DFT results

We ran rVV10 on CrMoO6 in Pm and found that its formation energy per atom is -1.88 eV/atom.